ordered Cd₀.₇₅Hg₀.₂₅S₀.₂₅Te₀.₇₅ in P3m1, #156
functional: Stillinger-Weber (force field)
lowest optical phonon at the zone centre (negative if imaginary): 33.90 cm⁻¹

PbGe7 in Pmm2
functional: PBE
lowest optical phonon at the zone centre (negative if imaginary): 40.00 cm⁻¹

marcasite FeS₂ in Pnnm, #58, +2% equibiaxial strain in (001)
functional: PBE
lowest optical phonon at the zone centre (negative if imaginary): 195.6 cm⁻¹

AsPS₃ in C2/m, #12
functional: PET-OMAD-S+D3(BJ) (machine-learned potential)
lowest optical phonon at the zone centre (negative if imaginary): 69.27 cm⁻¹